Computed values

Calculations on Mg3ZnO4 (space group P-6m2) (at 3 GPa) with r2SCAN yield an average volume per atom of 10.8 Å3/atom.